First-principles data

crystal  space group  system  theory  electron effective mass [electron masses]
LiSrAlF<sub>6</sub> (LiSAF)  -  on the lattice of LiCaAlF6  PBE  0.56
GaAl<sub>2</sub>BAs<sub>4</sub>  Pmm2  -  r²SCAN  0.37
tetragonal BaO<sub>2</sub>  -  -  PBEsol  0.56
Sr2HfZrO6  Pmm2  on the lattice of Sr2HfTiO6  r²SCAN  0.52
Mo<sub>2</sub>S<sub>2</sub>SeTe  P3m1  -  r²SCAN  0.59
In2GaP3  P3m1  -  GLLB-SC  0.11
BaPbZr<sub>2</sub>O<sub>6</sub>  Pmm2  -  r²SCAN  0.71
Zn2Ga3AlO8  R-3m  -0.75% biaxial strain in the (0001) plane  PBE  0.27
Cd<sub>3</sub>MgSe<sub>3</sub>Te  P3m1  -  PBEsol  0.08
Ga8Se5S3  P3m1  -  r2SCAN+D3(BJ)-ATM  0.22
ordered Ge<sub>2.5</sub>Si<sub>0.5</sub>N<sub>4</sub>  F-43m  -  GLLB-SC  0.42
Ba<sub>2</sub>SrSi<sub>6</sub>N<sub>2</sub>O<sub>12</sub>  P3  -  r²SCAN  0.51
ordered Sn<sub>0.5</sub>Ge<sub>2.5</sub>N<sub>4</sub>  Pm  +2.4% biaxial strain in the (001) plane  PBEsol  0.20
LaScO<sub>3</sub>  P3m1  -  r²SCAN  1.03
In<sub>2</sub>GaAlO<sub>6</sub>  P-6m2  -  LDA  0.25
BaSrHf2O6  P4/nbm  -  PBE  0.55